Simulation summary

Crystal & Space group & System & Theory & Remark & Isotropic ¹⁷O hyperfine coupling a [MHz] & Axial ¹⁷O hyperfine coupling b (A∥ = a + 2b) [MHz] \\
\hline
monoclinic HfO₂ & P2₁/c & barium-on-hafnium substitution paired with a barium-on-hafnium substitution, charge -1, spin 1/2, about C1 symmetry, nucleus: O with 1 O at 2.01 Å and 3 Hf at 2.07 to 2.28 Å, 2.01 Å from the atom with the most spin & r2SCAN on HSE06 geometries & this charge is never the stable one; in a test radical the isotropic part was over 25% off the all-electron value & -112 & -69.2 \\